PdPt3 [Pm-3m] by PET-OMat-S (machine-learned potential) -> isotropic shear modulus μ (Hill approximation) 41.69 GPa, E_Hill 117.8 GPa, highest Γ-point phonon frequency of the simulation cell 195.2 cm^-1, ΔE_mix vs. Fm-3m Pd and Fm-3m Pt -35.19 meV per atom, Voigt-Reuss-Hill Poisson ratio ν_VRH 0.413, polycrystalline P-wave velocity 3.888 km/s
In4As2PSb [P-42m, tetragonal] by DFT-PBEsol -> isotropic shear modulus μ (Hill approximation) 24.82 GPa, E_Hill 64.54 GPa, highest Γ-point phonon frequency of the simulation cell 284.3 cm^-1, ΔH_mix relative to In4P3Sb (P-43m) and In4As3Sb (P-43m) 1.926 meV per atom, Voigt-Reuss-Hill Poisson ratio ν_VRH 0.300, theoretical Vickers hardness (H_v, empirical model) 3.748 GPa
Mo3In [Fm-3m, cubic] by PET-MAD-S 1.6 (machine-learned potential) -> isotropic shear modulus μ (Hill approximation) 35.38 GPa, E_Hill 100.4 GPa, highest Γ-point phonon frequency of the simulation cell 214.2 cm^-1, Voigt-Reuss-Hill Poisson ratio ν_VRH 0.418
AuCoSi2 [Pmc21, orthorhombic] by PET-OMat-S (machine-learned potential) -> isotropic shear modulus μ (Hill approximation) 50.22 GPa, E_Hill 134.3 GPa
ZrHfTi2Cr2N6 [C2, monoclinic] by MACE-MPA-0 (machine-learned potential) -> isotropic shear modulus μ (Hill approximation) 94.94 GPa, E_Hill 249.0 GPa, highest Γ-point phonon frequency of the simulation cell 589.6 cm^-1, ΔH_mix relative to CrTiZrN3 (Imm2) and CrTiHfN3 (Imm2) -1.164 meV per atom, Voigt-Reuss-Hill Poisson ratio ν_VRH 0.311, polycrystalline P-wave velocity 6.760 km/s
Ga2InB3N3P3 [P31m, trigonal] by PET-MAD-S 1.6 (machine-learned potential) -> isotropic shear modulus μ (Hill approximation) 91.93 GPa, E_Hill 230.0 GPa, highest Γ-point phonon frequency of the simulation cell 857.5 cm^-1, ΔH_mix relative to InBNP (P3m1) and GaBNP (P3m1) -3.758 meV per atom
BiSb3 [Fm-3m] by PET-OMat-S (machine-learned potential) -> isotropic shear modulus μ (Hill approximation) 9.34 GPa, E_Hill 26.54 GPa, Voigt-Reuss-Hill Poisson ratio ν_VRH 0.421, polycrystalline P-wave velocity 2.862 km/s, speed of sound (shear waves, polycrystal) 1.057 km/s, Debye temperature from elastic wave velocities 116.9 K
SnZr2Ba3O9 [P-3m1, trigonal] by rigid-ion Morse (force field) -> isotropic shear modulus μ (Hill approximation) 98.55 GPa, E_Hill 247.8 GPa, highest Γ-point phonon frequency of the simulation cell 896.9 cm^-1, ΔH_mix relative to BaSnO3 (Pm-3m) and BaZrO3 (Pm-3m) -0.200 meV per atom, Voigt-Reuss-Hill Poisson ratio ν_VRH 0.257, polycrystalline P-wave velocity 6.791 km/s
TiHfSrBaO6 [Pmm2, orthorhombic] by r²SCAN+D3(BJ) -> isotropic shear modulus μ (Hill approximation) 100.1 GPa, E_Hill 248.6 GPa, highest Γ-point phonon frequency of the simulation cell 803.7 cm^-1, Voigt-Reuss-Hill Poisson ratio ν_VRH 0.242, polycrystalline P-wave velocity 6.557 km/s, speed of sound (shear waves, polycrystal) 3.826 km/s
AuAg3Al12 [Im-3m, cubic] by MACE-MPA-0 (machine-learned potential) -> isotropic shear modulus μ (Hill approximation) 8.67 GPa, E_Hill 25.13 GPa, highest Γ-point phonon frequency of the simulation cell 272.7 cm^-1, Voigt-Reuss-Hill Poisson ratio ν_VRH 0.449, polycrystalline P-wave velocity 4.190 km/s, speed of sound (shear waves, polycrystal) 1.281 km/s
Pb2KCsBr6 [Amm2, orthorhombic] by PET-MAD-S 1.6 (machine-learned potential) -> isotropic shear modulus μ (Hill approximation) 6.56 GPa, E_Hill 17.67 GPa, highest Γ-point phonon frequency of the simulation cell 155.3 cm^-1
Ge2CSi7 [Cm, monoclinic] by PET-OMAD-S (machine-learned potential) -> isotropic shear modulus μ (Hill approximation) 57.65 GPa, E_Hill 144.0 GPa, highest Γ-point phonon frequency of the simulation cell 718.1 cm^-1, ΔH_mix relative to Ge3Si7 (Imm2) and C3Si7 (Imm2) 76.74 meV per atom, Voigt-Reuss-Hill Poisson ratio ν_VRH 0.249, theoretical Vickers hardness (H_v, empirical model) 8.704 GPa